Q: What does r2SCAN meta-GGA give for wurtzite-type AlN with zinc substituted on 16.7% and hafnium on 16.7% of the cation sites (stress-free, Al₃₂Zn₈Hf₈N₄₈ SQS supercell, one configuration) (remark: the same calculation in r2SCAN+rVV10 missed its lab check)?
A: The ion-clamped dielectric constant perpendicular to c is 5.03 and the out-of-plane optical dielectric constant (parallel to c) is 5.26.

Q: What does r2SCAN meta-GGA give for wz-Al₀.₆₇Sc₀.₃₃N with a cation-site Lu concentration of 4.17% (stress-free, Al₃₀Sc₁₆Lu₂N₄₈ SQS supercell, one configuration) (remark: the same calculation in r2SCAN+rVV10 missed its lab check)?
A: The ion-clamped dielectric constant perpendicular to c is 5.05 and the out-of-plane optical dielectric constant (parallel to c) is 5.28.

Task: estimate the DFT-LDA result for wurtzite-type AlN with magnesium substituted on 8.33% and hafnium on 8.33% of the cation sites ((0001) thin film under -3% biaxial strain, one quasirandom Al₄₀Mg₄Hf₄N₄₈ supercell) (remark: the same calculation in r2SCAN+rVV10 missed its lab check).
Answer: ion-clamped dielectric constant perpendicular to c 4.79 and out-of-plane optical dielectric constant (parallel to c) 5.10

Task: estimate the r2SCAN+rVV10 result for wurtzite Al0.75Sc0.25N with Ga on 8.33% of the cation sites ((0001) film at 0% biaxial strain, one quasi-random Al32Sc12Ga4N48 cell) (remark: this method missed its lab check).
Answer: ion-clamped dielectric constant perpendicular to c 4.88 and out-of-plane optical dielectric constant (parallel to c) 5.09

Task: estimate the DFT-LDA result for wurtzite-structure AlN with an overall cation-site Sc fraction of 16.7% and the dopants placed only in every other basal plane (Al₄₀Sc₈N₄₈ supercell, zero stress) (remark: the same calculation in r2SCAN+rVV10 missed its lab check).
Answer: ion-clamped dielectric constant perpendicular to c 4.95 and out-of-plane optical dielectric constant (parallel to c) 5.13

Q: What does DFT (PBEsol) give for wz-Ga₀.₇₅Sc₀.₂₅N with a cation-site La concentration of 4.17% (stress-free, Ga₃₄Sc₁₂La₂N₄₈ SQS supercell, one configuration) (remark: the same calculation in r2SCAN+rVV10 missed its lab check)?
A: The ion-clamped dielectric constant perpendicular to c is 6.40 and the out-of-plane optical dielectric constant (parallel to c) is 6.53.

Task: estimate the r2SCAN meta-GGA result for wz-GaN with a cation-site B concentration of 8.33% (stress-free, Ga₄₄B₄N₄₈ SQS supercell, one configuration) (remark: the same calculation in r2SCAN+rVV10 missed its lab check).
Answer: ion-clamped dielectric constant perpendicular to c 5.37 and out-of-plane optical dielectric constant (parallel to c) 5.54

Task: estimate the r2SCAN+rVV10 result for wurtzite-type GaN with magnesium substituted on 8.33% and silicon on 8.33% of the cation sites (stress-free, Ga₄₀Mg₄Si₄N₄₈ SQS supercell, one configuration) (remark: this method missed its lab check).
Answer: ion-clamped dielectric constant perpendicular to c 5.21 and out-of-plane optical dielectric constant (parallel to c) 5.37

Task: estimate the r2SCAN meta-GGA result for wurtzite AlN with Mg on 16.7% of the cation sites and Ti on 16.7% of the cation sites ((0001) film at 0% biaxial strain, one quasi-random Al32Mg8Ti8N48 cell) (remark: the same calculation in r2SCAN+rVV10 missed its lab check).
Answer: ion-clamped dielectric constant perpendicular to c 4.93 and out-of-plane optical dielectric constant (parallel to c) 5.23

Task: estimate the HSE06 hybrid DFT result for wurtzite-type AlN with zinc substituted on 12.5% and titanium on 12.5% of the cation sites (stress-free, Al₃₆Zn₆Ti₆N₄₈ SQS supercell, one configuration) (remark: the same calculation in r2SCAN+rVV10 missed its lab check).
Answer: ion-clamped dielectric constant perpendicular to c 4.75 and out-of-plane optical dielectric constant (parallel to c) 5.04

Q: What does DFT-LDA give for Al₀.₈₃Sc₀.₁₇N (wurtzite), O content 12.5% of anion sites, compensating cation vacancies 4.17% of cation sites (stress-free, Al₃₈Sc₈N₄₂O₆ SQS supercell, one configuration) (remark: the same calculation in r2SCAN+rVV10 missed its lab check)?
A: The ion-clamped dielectric constant perpendicular to c is 4.66 and the out-of-plane optical dielectric constant (parallel to c) is 4.92.

Q: What does r2SCAN meta-GGA give for wurtzite AlN with Hf on 6.25% of the cation sites and compensating vacancies on 2.08% of the cation sites ((0001) film at 0% biaxial strain, one quasi-random Al44Hf3N48 cell) (remark: the same calculation in r2SCAN+rVV10 missed its lab check)?
A: The ion-clamped dielectric constant perpendicular to c is 4.38 and the out-of-plane optical dielectric constant (parallel to c) is 4.58.